DFT results

We ran r2SCAN meta-GGA on V5Se4 [I4/m] ((001)-plane biaxial strain: +2.25%) (remark: doubtful: the average over energy may be far from the value at the Fermi level itself, and can even change the other way) and found that its density of states within about 0.2 eV of the Fermi level is 0.677 states/eV per atom.

We ran PET-OMat-S (machine-learned potential) on K2CaTiSe4 [P-1] (P-1 order) and found that its volume is 27.4 Å³/atom.

We ran HSE06 hybrid DFT on Pb2Cd2SnSe5 [R3m] (25% unlike-species pairs, R3m ordering) and found that its calculated band gap is 0.84 eV.

We ran GGA-PBEsol on CoIrAl2Cu2 [C2/m] (remark: doubtful: the cells may differ in a second way, such as a distortion that only some of them made, so their differences needn't come from the stated change) and found that its density of states within about 0.2 eV of the Fermi level is 0.542 states/eV per atom.

We ran r2SCAN meta-GGA on Mg5Au3 [Cmmm] and found that its density of states within about 0.2 eV of the Fermi level is 0.270 states/eV per atom.

When MgCdZnPbS4 [I-4] is calculated with r2SCAN meta-GGA, the formation energy is -0.93 eV/atom.

We ran HSE06 hybrid DFT on Sc4BiSe3 [Pmmm] and found that its calculated band gap is 0.00 eV.

We ran r2SCAN meta-GGA on MoFeGa [I4mm] (remark: doubtful) and found that its formation energy is 0.11 eV/atom.

We ran MACE-MPA-0 (machine-learned potential) on Hf7SiC2N2 [Pmm2] and found that its formation energy is -0.79 eV/atom.

We ran r2SCAN meta-GGA on Si4GeSn3 [P3m1] ((0001)-plane biaxial strain: -1.6%) and found that its volume is 25.0 Å³/atom.

When WCo3 [R-3m] is calculated with r2SCAN meta-GGA, the density of states within about 0.4 eV of the Fermi level is 0.588 states/eV per atom, the spin polarisation near the Fermi level is -9.39 % and the largest spin moment on one atom is 0.834 μB.

We ran r2SCAN+D3(BJ) on C6H4ClNO [P21] and found that its lattice constant a is 7.207 Å, its lattice constant c is 11.40 Å, its density is 1.570 g/cm³, its mean distance to the nearest neighbour is 1.201 Å, its β of the conventional cell is 102.8 ° and its shortest distance from H to its first shell of neighbours is 1.080 Å.

When LiScPdNi [F-43m] is calculated with HSE06 hybrid DFT, the calculated band gap is 0.00 eV.

When Hf2SnS5Se [P3m1] ((0001)-plane biaxial strain: +3%) is calculated with r2SCAN+D3(BJ), the calculated smallest direct gap is 1.861 eV.

We ran HSE06 hybrid DFT on MgBe3S3Se [Pmm2] and found that its calculated band gap is 3.71 eV.

We ran r2SCAN meta-GGA on Zr3VAu2 [Cm] and found that its density of states within about 0.2 eV of the Fermi level is 0.868 states/eV per atom.

When Ca3Cu2Hg2P4 [P-3m1] is calculated with r2SCAN meta-GGA, the shear modulus (Hill average) is 35.01 GPa, the Young's modulus (Hill average) is 89.43 GPa, the elastic constant C11 is 153.9 GPa, the elastic constant C12 is 47.81 GPa and the elastic constant C13 is 33.16 GPa.

When BaCa3Te4 [Cmmm] is calculated with MS-PBEl, the volume is 36.4 Å³/atom.

We ran r2SCAN meta-GGA on BiMnO3 [C2/c] (moments aligned ferromagnetically) and found that its volume is 12.2 Å³/atom.

We ran r2SCAN meta-GGA on K2Ag [P6/mmm] and found that its calculated band gap is 0.00 eV.

We ran rev-vdW-DF2 on TiSe5 [Cmcm] (+2.4% biaxial strain in the (010) plane) (remark: doubtful) and found that its extinction coefficient at 589 nm is 2.321.

We ran HSE06+D3 on SrPtCl6 [R-3m] (constrained to the SrPtBr6 lattice) (remark: doubtful) and found that its electron effective mass is 0.69 m_e.

When NaLi2AcP2 [P-3m1] is calculated with PET-OMat-S (machine-learned potential), the elastic constant C44 is 43.94 GPa, the Poisson's ratio (Hill average) is 0.176, the longitudinal speed of sound in a polycrystal is 4.780 km/s, the transverse speed of sound in a polycrystal is 2.998 km/s and the elastic Debye temperature is 360.0 K.

When Be2Hf [P6/mmm] (+1.5% uniaxial strain along [11-20]) is calculated with GGA-PBEsol (remark: without LO-TO splitting), the highest zone-center phonon is 626 cm-1.